Computed values

When MnCoB2 (space group #26) (at 8 GPa) is calculated with PBEsol, the lattice constant a is 2.975 Å, the lattice constant b is 3.924 Å, the lattice constant c is 5.222 Å, the density is 7.380 g/cm³, the mean distance to the nearest neighbour is 1.942 Å and the shortest distance from Co to its first shell of neighbours is 2.070 Å.
We ran PBEsol on Y3Lu3Al2N (space group #42) and found that its bulk modulus is 70 GPa.
We ran PBEsol on WFeCo6 (space group #123) (remark: not the ground state) and found that its shear modulus (Hill average) is 156.8 GPa, its Young's modulus (Hill average) is 396.1 GPa, its highest zone-centre vibration of the computed cell is 305.6 cm⁻¹, its largest spin moment on one atom is 2.612 μB, its Poisson's ratio (Hill average) is 0.263 and its longitudinal speed of sound in a polycrystal is 6.517 km/s.
When MgCd2Hg2Se5 (space group #119) (+1.6% biaxial strain in the (001) plane) is calculated with revM11 (remark: doubtful: the k-mesh, or the interpolation on it, may be too coarse), the theoretical band gap is 5.92 eV.
We ran r2SCAN on Mg3Ag4Al (space group #139) and found that its energy of formation is -0.19 eV per atom.
We ran TPSS on KCaTa2O6 (space group Cmmm) and found that its density of states within about 0.2 eV of the Fermi level is 0.170 states/eV per atom.
When HgGeSe (space group #31) is calculated with TASK, the theoretical band gap is 0.00 eV.
When USbBi (space group #129) (+2.4% biaxial strain in the (001) plane) is calculated with HISS, the theoretical band gap is 0.00 eV.